At the HISS level, a Si-O• centre near the interface of SiO2 on Si(001), model 4 (distance from interface 2 into the amorphous SiO2: 3.1 Å) (remark: one site in one model; shallow levels aren't counted; a metastable neutral radical may be missing) shows a stable charge state throughout the Si band gap of -1 e.
At the HISS level, an O vacancy near the interface of a HfO2 and SiO2 bilayer on Si(001), HfO2 outermost (depth 2.2 Å in a-SiO2 from interface 4, the lower face of Si(001), with 2 Si nearest neighbours) (remark: one site in one model; shallow levels aren't counted) shows a stable charge state throughout the Si band gap of 0.00 e.
At the HISS level, a Si dangling bond (backed by two N and one O) with Sb in place of the Si near the interface of Si4O5N2 on Si(001) (1.9 Å into the amorphous Si4O5N2 from interface 1) (remark: one site in one model; shallow levels aren't counted) shows a stable charge state throughout the Si band gap of 0.00 e.
According to HSE06 hybrid DFT, the Cl-decorated Si dangling-bond defect (two Si-Si back bonds, one Si-O back bond) close to the Si(001)-HfO2 interface (at a depth of 0.5 Å in Si, measured from interface 1 between its upper (001) face and HfO2) (remark: one site in one model; shallow levels aren't counted; a lower structure may be missing; the passivant also bonds to other atoms) has a stable charge state throughout the Si band gap of 0.00 e.